Ca2V3O8 (space group C2/m) (double counting: following, kelvin: 600) was studied in r2SCAN+DMFT at 600 K, paramagnetic, where its largest persistent on-site moment along one axis in the paramagnetic DMFT solution equals 0.99 μ_B.
SrV2O5 (space group Pmmn) (u: 5.8, j: 0.1, double counting: following, kelvin: 600) was studied in r2SCAN+DMFT at 600 K with U = 5.8 eV and J = 0.1 eV, paramagnetic, where its largest persistent on-site moment along one axis in the paramagnetic DMFT solution equals 0.90 μ_B and its maximum DMFT instantaneous local moment √⟨m_z²⟩ equals 1.48 μ_B.
Within r2SCAN+DMFT at 600 K, paramagnetic, La₃TiO₆ (space group #36) (double counting: following, kelvin: 600) is found to have a largest persistent on-site moment along one axis in the paramagnetic DMFT solution of 0.93 μ_B.
Within r2SCAN+DMFT at 600 K, paramagnetic, Ba3CaRu2O9 (space group P63/mmc) (double counting: following, kelvin: 600) is found to have a largest persistent on-site moment along one axis in the paramagnetic DMFT solution of 2.17 μ_B.
Mn₄OF₆ (space group #137) (double counting: following, kelvin: 600) was studied in r2SCAN+DMFT at 600 K, paramagnetic, where its largest persistent on-site moment along one axis in the paramagnetic DMFT solution equals 4.91 μ_B and its maximum DMFT instantaneous local moment √⟨m_z²⟩ equals 4.92 μ_B.